First-principles data

| Compound | Symmetry | Case | Theory | Remark | Ionization energy [eV] | experiment |
|---|---|---|---|---|---|---|
| WSSe | - | neutral S vacancy in a sheet, 36-atom cell | DFT-LDA | doubtful | 5.3 | - |
| orthorhombic SnSiO4(010) surface | #65 | 9.7 Å thick film | DFT (PBEsol) | - | 7.0 | - |
| PbSnS2 | Amm2 | (010) surface, 6.1 Å film | DFT (PBEsol) | - | 4.8 | - |
| zinc-blende aluminum nitride(110) surface | - | 10.8 Å thick film | HSE06@PBE | - | 6.5 | AlN (P63mc): ionisation energy 9.5 eV (air-exposed epitaxial film, unchanged after sputter and anneal, synchrotron ARUPS) |
| Sc3InN4 | I4/mmm | (100) surface, 4.5 Å film | DFT (PBEsol) | - | 4.0 | - |
| monoclinic InGa5As6(010) surface | #8 | 18.6 Å thick film | DFT-LDA | - | 5.1 | - |
| rhombohedral MoSeTe | #160 | freestanding sheet, 2-layer stack | PBE+D3(BJ) | doubtful | 5.4 | - |
| w-boron nitride(11-20) surface | - | 6.4 Å thick film | DFT (PBEsol) | - | 6.5 | - |